Calculated properties

Crystal, Space group, Case, Theory, Remark, Result
Ni2PdCo, I-4m2, "(100) slab, 3.6 Å film", HSE06 hybrid DFT, "doubtful: the cells may be in different spin or electronic states, so their differences needn't come from the stated change", average DOS within approximately ±0.2 eV of the Fermi level 0.225 states/eV per atom; spin polarization around the Fermi energy -1.21 %; maximum site-projected spin moment 2.418 μB
Al3NiIr2Y3, P-62m, "(10-10) slab, 17.9 Å film", HSEsol, -, average DOS within approximately ±0.2 eV of the Fermi level 0.530 states/eV per atom
Ru4WV5, P4/mmm, "(110) slab, 4.2 Å film", HSE06 hybrid DFT, doubtful, average DOS within approximately ±0.2 eV of the Fermi level 0.646 states/eV per atom
orthorhombic SnTi3, -, "(110) slab, 5.0 Å film", HSEsol, -, average DOS within approximately ±0.2 eV of the Fermi level 1.172 states/eV per atom
La5Mg6Sr, -, "(001)-cut slab, about 8 Å thick ({110} on the underlying cubic axes)", DFT (PBEsol), doubtful, average DOS within approximately ±0.2 eV of the Fermi level 1.356 states/eV per atom
VOBr2, Immm, "free-standing 2D crystal, 2 layers", rVV10, -, average DOS within approximately ±0.2 eV of the Fermi level 0.387 states/eV per atom; spin polarization around the Fermi energy 99.99 %; maximum site-projected spin moment 0.853 μB
CoGe, Pnma, "(001) slab, 6.0 Å film", HSE06 hybrid DFT, -, average DOS within approximately ±0.2 eV of the Fermi level 0.315 states/eV per atom
Ca2RhN2, I4/mmm, "(001) surface, 18.4 Å film", r2SCAN meta-GGA, -, average DOS within approximately ±0.2 eV of the Fermi level 0.699 states/eV per atom
AlGa2Pd2, P-3m1, -, DFT (PBEsol), -, average DOS within approximately ±0.2 eV of the Fermi level 0.241 states/eV per atom
Cr2GdSi2, I4/mmm, "(100) slab, 3.8 Å film", PBEsol+SOC, -, average DOS within approximately ±0.2 eV of the Fermi level 1.025 states/eV per atom; maximum site-projected spin moment 6.770 μB; magnitude of the largest atomic orbital magnetic moment 0.071 μB
Sc6CN2, -, "(100) film, about 14 Å thick (on the ordered crystal's own axes), with Al for the outermost Sc", DFT (PBEsol), -, average DOS within approximately ±0.2 eV of the Fermi level 0.515 states/eV per atom
U2PN2, P-3m1, "(10-11) slab, 8.7 Å film", r2SCAN meta-GGA, "doubtful: the average over energy may be far from the value at the Fermi level itself, and can even change the other way", average DOS within approximately ±0.2 eV of the Fermi level 0.550 states/eV per atom